First-principles data

The C-N pair (C<sub>Si</sub>–N<sub>O</sub>) in low quartz (O<sub>2</sub>Si) (charge -1, C1 symmetry, local vibrational mode: the 3rd highest of 4, in a phonon gap) was studied in DFT-r2SCAN (remark: its lab check passed, but had no case like this; the structure may be metastable in r2SCAN), where its Δω<sub>harm</sub> (¹⁴N → ¹⁵N at the defect N) equals -1.9 1/cm and its ¹²C→¹³C isotope shift of the harmonic frequency for the defect's C atom equals -4.2 1/cm.

The Pd-H pair (Pd<sub>Si</sub>–H<sub>i</sub>) in diamond cubic Si [Fd-3m, no. 227] (charge +1, Cs symmetry, local vibrational mode: the 2nd highest of 2, mainly a stretch of Si-H) was studied in DFT-r2SCAN (remark: less sure, as it changed much in a smaller cell), where its harmonic frequency shift on replacing the defect's hydrogen with deuterium equals -375.4 1/cm, its harmonic H/D frequency ratio with the defect's H replaced by D equals 1.385 and its change in harmonic wavenumber when one silicon-28 atom 1.63 Å from the defect's hydrogen is replaced by silicon-30 equals -1.7 1/cm.

The Zn-H pair (Zn<sub>Al</sub>–H<sub>i</sub>) in sapphire (Al<sub>2</sub>O<sub>3</sub>) (charge 0, C1 symmetry, local vibrational mode: the 3rd highest of 3, a bend or wag of H across its bond to O) was studied in DFT-r2SCAN, where its Δω<sub>harm</sub> (¹⁶O → ¹⁸O at an O site 0.99 Å from the defect H) equals -3.9 1/cm.

The In-N pair (In<sub>Hf</sub>–N<sub>O</sub>) in monoclinic HfO<sub>2</sub> [P2<sub>1</sub>/c, no. 14] (charge +4, at a 3-fold site of O, C1 symmetry, local vibrational mode: the 3rd highest of 3) was studied in DFT-r2SCAN (remark: its lab check passed, but had no case like this; the structure may be metastable in r2SCAN), where its Δω<sub>harm</sub> (¹⁴N → ¹⁵N at the defect N) equals -3.9 1/cm.

The F-H pair (F<sub>O</sub>–H<sub>i</sub>) in HfO<sub>4</sub>Zr [Pc, no. 7] (polar orthorhombic phase, Hf and Zr in alternate (001) planes, charge 0, at a 3-fold site of O, C1 symmetry, local vibrational mode: the highest of 3) was studied in DFT-r2SCAN, where its harmonic frequency shift on replacing the defect's hydrogen with deuterium equals -445.8 1/cm and its harmonic H/D frequency ratio with the defect's H replaced by D equals 1.400.

B on Mg's site next to Ti on Mg's site in MgO [Fm-3m] (charge +2, C1 but nearly Cs symmetry, local vibrational mode: the 4th highest of 4) was studied in DFT-r2SCAN (remark: its lab check passed, but had no case like this), where its ¹¹B→¹⁰B isotope shift of the harmonic frequency for the defect's B atom equals 21.4 1/cm.

Within DFT-r2SCAN, the F-H pair (F<sub>i</sub>–H<sub>i</sub>) in wurtzite GaN [P6<sub>3</sub>mc, no. 186] (charge 0, Cs symmetry, local vibrational mode: the highest of 8, mainly a stretch of N-H) is found to have a harmonic frequency shift on replacing the defect's hydrogen with deuterium of -965.3 1/cm, a harmonic H/D frequency ratio with the defect's H replaced by D of 1.373 and a change in harmonic vibrational frequency upon ¹⁵N labeling of one ¹⁴N located 1.01 Å from the H of the defect of -7.0 1/cm.

Within DFT-r2SCAN, P on Si's site next to interstitial C in 4H-SiC [P63mc] (4H polytype, charge +1, Cs symmetry, local vibrational mode: the 4th highest of 4, in a phonon gap) (remark: its lab check passed, but had no case like this; the ground state's spin is unsure) is found to have a ¹²C→¹³C isotope shift of the harmonic frequency for the defect's C atom of -4.6 1/cm.

Interstitial H next to interstitial O in beta-Ga2O3 [C2/m] (charge -1, C1 but nearly Cs symmetry, local vibrational mode: the 3rd highest of 5, a bend or wag of H across its bond to O) was studied in DFT-r2SCAN, where its ν<sub>harm</sub>(¹⁸O) − ν<sub>harm</sub>(¹⁶O) for isotopic substitution of the defect O equals -1.8 1/cm.

The Nb-H pair (Nb<sub>Zr</sub>–H<sub>i</sub>) in monoclinic O<sub>2</sub>Zr (charge 0, C1 symmetry, local vibrational mode: the 2nd highest of 3) was studied in DFT-r2SCAN, where its harmonic frequency shift on replacing the defect's hydrogen with deuterium equals -330.7 1/cm and its harmonic H/D frequency ratio with the defect's H replaced by D equals 1.374.

The C-vacancy pair (C<sub>N</sub>–Vac<sub>N</sub>) in β-N<sub>4</sub>Si<sub>3</sub> [P6<sub>3</sub>/m, no. 176] (charge +2, C1 but nearly Cs symmetry, local vibrational mode: the only one, mainly a stretch of Si-C) was studied in DFT-r2SCAN (remark: the structure may be metastable in r2SCAN), where its ¹²C→¹³C isotope shift of the harmonic frequency for the defect's C atom equals -33.0 1/cm and its change in harmonic wavenumber when one silicon-28 atom 1.68 Å from the defect's carbon is replaced by silicon-30 equals -7.5 1/cm.

Si on Hf's site in HfSiO4 [I41/amd] (charge 0, Cs symmetry, local vibrational mode: the 3rd highest of 4, mostly of atoms other than the defect's Si, in a phonon gap) was studied in DFT-r2SCAN (remark: its lab check passed, but had no case like this; the structure may be metastable in r2SCAN), where its Δω<sub>harm</sub> (¹⁶O → ¹⁸O at an O site 1.79 Å from the defect Si) equals -15.0 1/cm.